DFT results

Compound & System & Functional & Remark & Result \\
\hline
bare Cu(111) substrate & ordered monolayer of the phosphonic acid C10H6F17O3P (R-PO(OH)2 → RPO3H* + ½ H2, R = 1H,1H,2H,2H-perfluorodecyl), molecular coverage 3.64 nm⁻², 2 per periodic cell & BEEF-vdW on rev-vdW-DF2 geometries & not checked against measurements & ΔE_rxn per molecule (vs uncoated surface + gas, negative if favourable) -1.78 eV; bare-surface work function Φ_0 4.97 eV \\
bare W(110) & ordered monolayer of the phosphonic acid C11H25O3P (R-PO(OH)2 → RPO3H* + ½ H2, R = undecyl), 4.04 molecules per nm², 2 per cell & rev-vdW-DF2 & not checked against measurements & ΔE_rxn per molecule (vs uncoated surface + gas, negative if favourable) -3.55 eV; area-normalised energy of reaction between the uncoated substrate and the vapour (negative when exothermic) -14.4 eV/nm²; bare-surface work function Φ_0 5.12 eV \\